First-principles data

r²SCAN ΔSCF on r²SCAN+rVV10 geometries run on bare Ru(0001) slab, surface Ru atom (bonded to H and 9 Ru; level with the adsorbate-free surface's top heavy atom; one of 4 alike) beside reacted H2Se (split into Se (on Ru) and 2 × H (on Ru)), areal coverage of 0.99 per square nanometer (remark: its lab check passed, but had no case like this; other products may be lower) finished: Ru 3d5/2 binding energy (referenced to the Fermi level, calibrated to one measured line) = 279.69 eV, ΔBE(Ru 3d5/2) vs. the substrate peak = -0.30 eV, Ru 3d5/2 initial-state shift vs. the substrate line = -0.23 eV, final-state (screening) contribution to the Ru 3d5/2 binding energy shift from the substrate line = -0.07 eV